Computed values

1. tetragonal Rb3TiF7 [No. 127]: r2SCAN meta-GGA modulus of rigidity 13.6 GPa, elastic modulus 35.4 GPa, Poisson's ratio ν 0.30, density ρ 3.74 g cm⁻³, bulk modulus 28.9 GPa, universal anisotropy factor AU 2.3; vs experiment: Rb3TiF7 (phase not stated): density 3.63 g/cm³
2. triclinic Li5Ca9(BO3)7F2 [No. 1]: r2SCAN meta-GGA modulus of rigidity 35.1 GPa, elastic modulus 93.0 GPa, Poisson's ratio ν 0.33, density ρ 2.76 g cm⁻³, bulk modulus 87.8 GPa, universal anisotropy factor AU 0.87
3. tetragonal MnPt6In [No. 123]: r2SCAN meta-GGA modulus of rigidity 71.0 GPa, elastic modulus 192 GPa, Poisson's ratio ν 0.36, density ρ 17.9 g cm⁻³, bulk modulus 222 GPa, universal anisotropy factor AU 0.35
4. hexagonal La2Ni7Al12 [No. 174]: r2SCAN meta-GGA modulus of rigidity 53.4 GPa, elastic modulus 139 GPa, Poisson's ratio ν 0.30, density ρ 5.22 g cm⁻³, bulk modulus 119 GPa, universal anisotropy factor AU 0.50
5. tetragonal MgCdS2 [No. 115]: r2SCAN meta-GGA modulus of rigidity 18.9 GPa, elastic modulus 51.3 GPa, Poisson's ratio ν 0.36, density ρ 3.47 g cm⁻³, bulk modulus 60.0 GPa, universal anisotropy factor AU 1.4
6. Y8CN3 [R-3m]: r2SCAN+rVV10 modulus of rigidity 27.8 GPa, elastic modulus 74.5 GPa, Poisson's ratio ν 0.34, density ρ 4.95 g cm⁻³, bulk modulus 77.3 GPa, universal anisotropy factor AU 14
7. monoclinic Sc6SiTe5 [No. 12]: r2SCAN meta-GGA modulus of rigidity 36.9 GPa, elastic modulus 91.8 GPa, Poisson's ratio ν 0.24, density ρ 5.21 g cm⁻³, bulk modulus 59.8 GPa, universal anisotropy factor AU 0.43
8. cubic Ba2TbReO6 [No. 225]: r2SCAN meta-GGA modulus of rigidity 68.4 GPa, elastic modulus 179 GPa, Poisson's ratio ν 0.31, density ρ 8.01 g cm⁻³, bulk modulus 156 GPa, universal anisotropy factor AU 0.14